According to r2SCAN+rVV10, the band of the Zr-N stretch of N bonded to two C and Zr (mixed with the rock of CH3 bonded to N; the higher in wavenumber of 2 such; one mode per cell) at the reacting site after the step O-SiMe3* + ZrCp(NMe2)3 → O-Zr(C5H5)(NMe2)2* + SiMe3(NMe2) (earlier: SiMe3(NMe2) binds at O-H and loses NMe2 as HNMe2) on low-cristobalite SiO2(101) (single-silanol coverage: 4.9 nm⁻²) (1.6 nm² supercell) (remark: the product may have lower forms) has an average interatomic distance in the bonds that stretch of 2.025 Å, an axial component of the bond's Cartesian interatomic force constant of 17.8 eV/Å² and a weight of the assigned motion in the band of 43 %.